Calculated properties

At the optB86b-vdW on r2SCAN geometries level, the point defect La_Rh in RhSi (Pnma) (remark: not checked against measurements) shows a defect formation energy of dissolved La, chemical potentials fixed by bulk La and bulk Rh of 3.12 eV.
According to DFT-r2SCAN, the bound Cl–vacancy pair, with the vacancy on the Nb site, in NbC (Fm-3m) (Cl in a Nb vacancy surrounded by 5 Nb and 9 C, C host atoms displaced from ideal sites, vacancy creation included, Cl supplied from Cl2 gas, removed Nb to pure Nb) (remark: not checked against measurements; the defect's cell may have distorted, which slightly raises its energy) has a dissolution energy neglecting zero-point vibrations of 6.08 eV and a ZPE-corrected solution energy of 6.12 eV.